Q: What does DFT-r2SCAN give for InNb4S8 [F-43m]?
A: The absorption cross section per particle volume (C_abs/V) for a small sphere immersed in water, 400 to 700 nm is 7.7 μm²/μm³ and the absorption cross section per particle volume (C_abs/V) for a small sphere immersed in water, 700 to 1350 nm is 3.9 μm²/μm³.

Q: What does DFT-r2SCAN give for Al2TiO5 [Cmc21]?
A: The principal component of the electric field gradient at the titanium site is 4.22 ×10²¹ V/m², the Ti quadrupolar asymmetry parameter ηQ is 0.33, the Ti quadrupolar coupling magnitude is 25.2 MHz and the highest ν_NQR(Ti) is 5.34 MHz.

Q: What does DFT-r2SCAN give for tetragonal BaCaZr2O6 [P4/mmm, no. 123]?
A: The mean Ba Bader volume is 22.7 Å³, the mean Ca Bader volume is 13.9 Å³, the mean Zr Bader volume is 9.6 Å³ and the mean O Bader volume is 14.6 Å³.

Q: What does r²SCAN+rVV10 shifted to the HSE06 gap give for monoclinic Li3ErY2Te6 [C2/m, no. 12] (remark: 4f levels left out)?
A: The calculated onset energy in excess of the band gap Eg is 1.23 eV, the direct absorption edge (α = 10 μm⁻¹) is 2.93 eV, the coefficient of direct absorption for 589 nm light is 0.00 per μm and the ideal solar cell efficiency for a 0.5 μm thick absorber with direct absorption only is 3.5 %.

Q: What does DFT-r2SCAN give for the 193Ir Mössbauer parameters of orthorhombic MoRhIr2 [Ama2, no. 40]?
A: The site-averaged isomer shift δIS (rel. to Ir metal) is 0.71 mm/s.

Q: What does DFT-r2SCAN give for orthorhombic Sc3Fe2Si3 [Cmcm, no. 63]?
A: The Sc-3d N(EF) per eV per Sc atom is 0.38, the Fe-3d N(EF) per eV per Fe atom is 0.57 and the Si-3p N(EF) per eV per Si atom is 0.091.

Task: estimate the r²SCAN+U+rVV10 result for monoclinic MgCrCl4 [C2/c, no. 15].
Answer: in-plane electron mass 5.9 m_e, electron density-of-states effective mass 9.7 m_e, effective density of states at the conduction band edge at 300 K 7.6e+20 cm^-3, separation between the lowest conduction band and the next one of the same spin 0.00 eV, valence-band hole effective mass 8.4 m_e and effective hole mass in the layer plane 5.7 m_e

Q: What does DFT-r2SCAN give for orthorhombic HoCuS2 [Pnma, no. 62]?
A: The mean Ho Bader volume is 15.1 Å³, the mean Cu Bader volume is 13.3 Å³ and the mean S Bader volume is 26.6 Å³.

Q: What does r²SCAN+U give for rhombohedral Rb2Ni3PdF12 [R-3m, no. 166]?
A: The mh* (ab plane) is 2.0 m_e.

Task: estimate the r²SCAN+rVV10 shifted to the HSE06 gap result for monoclinic RbGeVTe3 [P2_1/m, no. 11].
Answer: calculated onset energy in excess of the band gap Eg 0.26 eV, direct absorption edge (α = 10 μm⁻¹) 1.31 eV, coefficient of direct absorption for 589 nm light 22 per μm and ideal solar cell efficiency for a 0.5 μm thick absorber with direct absorption only 10.1 %

Task: estimate the r²SCAN+rVV10 result for monoclinic C5H6O4S3 [C2/c, no. 15].
Answer: hole effective mass along the c axis 0.76 m_e and hole eff. mass (b direction) 1.1 m_e

Task: estimate the r²SCAN shifted to the HSE06 gap result for monoclinic CsS2IO8 [C2/m, no. 12].
Answer: direct absorption edge (α = 1 μm⁻¹) 4.43 eV, calculated onset energy in excess of the band gap Eg 0.35 eV, direct absorption edge (α = 10 μm⁻¹) 4.58 eV, coefficient of direct absorption for 589 nm light 0.00 per μm and ideal solar cell efficiency for a 0.5 μm thick absorber with direct absorption only 0.0 %